Simulation summary

Compound, Space group, Case, measured, Functional, Result
Cu3VSe4, P-43m, -, -, r2SCAN, D_calc 5.33 g/cm³; energy relative to the most stable decomposition products -124 meV/atom; atomisation energy per atom 3.88 eV atom⁻¹
Sn2Te3, #62, -, -, r2SCAN+rVV10, D_calc 6.27 g/cm³; energy relative to the most stable decomposition products 42 meV/atom; atomisation energy per atom 3.05 eV atom⁻¹; DOS(E_F) 0.12 per eV per atom
AuAsO4, C2/c, -, -, r2SCAN, D_calc 6.06 g/cm³; energy relative to the most stable decomposition products -45 meV/atom; atomisation energy per atom 3.75 eV atom⁻¹
NiGa15Si8Te8, #5, -, -, r2SCAN+rVV10, D_calc 4.89 g/cm³; energy relative to the most stable decomposition products 102 meV/atom; atomisation energy per atom 3.55 eV atom⁻¹; DOS(E_F) 0.16 per eV per atom
Au2InAlO4, P-3m1, -, -, r2SCAN, D_calc 9.68 g/cm³; energy relative to the most stable decomposition products 122 meV/atom; atomisation energy per atom 4.55 eV atom⁻¹
Bi16Sn15MoO56, #2, -, -, r2SCAN, D_calc 8.36 g/cm³; energy relative to the most stable decomposition products 24 meV/atom; atomisation energy per atom 4.46 eV atom⁻¹
MnRuGe, P-62m, -, -, r2SCAN, D_calc 8.78 g/cm³; energy relative to the most stable decomposition products -28 meV/atom; atomisation energy per atom 4.79 eV atom⁻¹; DOS(E_F) 0.33 per eV per atom
Hg3ZnS4, P-43m, -, -, r2SCAN+rVV10, D_calc 6.92 g/cm³; energy relative to the most stable decomposition products 42 meV/atom; atomisation energy per atom 2.39 eV atom⁻¹
InTeS2, #166, -, -, r2SCAN+rVV10, D_calc 5.06 g/cm³; energy relative to the most stable decomposition products 86 meV/atom; atomisation energy per atom 3.22 eV atom⁻¹; DOS(E_F) 0.33 per eV per atom
Y2Ir, #62, -, -, r2SCAN, D_calc 8.37 g/cm³; energy relative to the most stable decomposition products 27 meV/atom; atomisation energy per atom 5.86 eV atom⁻¹; DOS(E_F) 1.00 per eV per atom
two-layer pseudowollastonite (calcium metasilicate), #15, -, "density 2.905 g/cm³ (α, pseudowollastonite)", r2SCAN, D_calc 2.92 g/cm³; energy relative to the most stable decomposition products 17 meV/atom; atomisation energy per atom 6.31 eV atom⁻¹
Zr3SnO8, #35, nonmagnetic calculation, -, r2SCAN, D_calc 6.32 g/cm³; atomisation energy per atom 6.81 eV atom⁻¹